First-principles data

| Crystal | System | Functional | Remark | Result |
|---|---|---|---|---|
| pyrrole adsorbed on bare C54-TiSi2(001) | coverage 0.64 per nm², intact | optB88-vdW | not checked against measurements; the thin slab distorts; the surface is metastable, as it has a lower form | E$_{slab}$+ads − E$_{slab}$ − E$_{ads}$,free -1.25 eV |
| AlBr on W(110) | - | RPBE//rev-vdW-DF2 | the same calculation in rev-vdW-DF2 missed its lab check | chemisorption or physisorption energy (negative if bound) -2.53 eV; energy of formation from Al(s), HBr(g) and H$_2$(g) -2.22 eV |
| CH$_3$CH$_2$CH$_2$CH$_3$ on Al/Ni-terminated NiAl(110) | - | RPBE//rev-vdW-DF2 | the same calculation in rev-vdW-DF2 missed its lab check | chemisorption or physisorption energy (negative if bound) 0.19 eV; formation energy w.r.t. CH$_4$(g) + H$_2$(g) 2.58 eV |
| AlH(N(CH3)2)2 adsorbed on Al-terminated γ-TiAl(110) | - | r2SCAN+rVV10//rev-vdW-DF2 | the same calculation in rev-vdW-DF2 missed its lab check; the slab's lower magnetic state isn't used | chemisorption or physisorption energy (negative if bound) -3.15 eV; formation energy relative to Al(s), CH$_4$(g), NH$_3$(g) and H$_2$(g) 1.07 eV |
| SiH$_3$Cl on Mo(110) | - | optB88-vdW//rev-vdW-DF2 | the same calculation in rev-vdW-DF2 missed its lab check; some starts fell apart, so it may be short-lived | chemisorption or physisorption energy (negative if bound) -2.33 eV; E$_{form}$ (ref. SiH$_4$(g), HCl(g), H$_2$(g)) -3.12 eV |
| NH$_3$ on a-Al$_2$O$_3$ with 7.2 F per nm² | coverage 0.90 per nm², intact | RPBE-D3//r2SCAN+rVV10 | not checked against measurements; one small patch, and a learned potential made the glass; the surface is metastable, as it has a lower form; a bond of the surface opens | E$_{slab}$+ads − E$_{slab}$ − E$_{ads}$,free -1.65 eV |
| AlCl3 on fluorinated bixbyite Y2O3(111) (3.1 bridging F/nm²) | coverage 0.52 per nm², intact | HSE06-D3//r2SCAN+rVV10 | not checked against measurements; counts from the monomer, though the vapour can be largely dimers | E$_{slab}$+ads − E$_{slab}$ − E$_{ads}$,free -3.81 eV |
| Rh(111) with adsorbed cyclo-CH(CH$_3$)CH$_2$CH$_2$CH$_2$CH$_2$ | - | r2SCAN+rVV10//rev-vdW-DF2 | the same calculation in rev-vdW-DF2 missed its lab check; the slab's lower magnetic state isn't used | chemisorption or physisorption energy (negative if bound) -0.98 eV; formation energy w.r.t. CH$_4$(g) + H$_2$(g) 3.57 eV |
| CH$_3$OH on Ru(10$\bar{1}$5) precovered with 1.8 ethylbenzene molecules per nm² | 1.69 nm² cell, PhEt: ethylbenzene | rev-vdW-DF2 | this method missed its lab check on clean surfaces | chemisorption or physisorption energy (negative if bound) -0.65 eV |
| HCOOH adsorbed on bare rutile TiO2(110) | coverage 0.87 per nm², intact | r2SCAN+rVV10 | depends on the slab's thickness; at best metastable, as a reacted form is lower in r2SCAN+rVV10 | E$_{slab}$+ads − E$_{slab}$ − E$_{ads}$,free -1.46 eV |
| Hf(NMe2)4 adsorbed on amorphous HfO2 with 6.7 OH per nm² | coverage 0.84 per nm², intact | rev-vdW-DF2//r2SCAN+rVV10 | not checked against measurements; one small patch, and a learned potential made the glass; at best metastable, as a reacted form is lower in r2SCAN+rVV10; a bond of the surface opens | E$_{slab}$+ads − E$_{slab}$ − E$_{ads}$,free -1.83 eV |
| CF4 adsorbed on amorphous Si3N4 with 4.3 NH2 and 4.3 NH per nm² | coverage 0.86 per nm², intact | RPBE-D3//r2SCAN+rVV10 | not checked against measurements; one small patch, and a learned potential made the glass; the surface is metastable, as it has a lower form | E$_{slab}$+ads − E$_{slab}$ − E$_{ads}$,free -0.18 eV |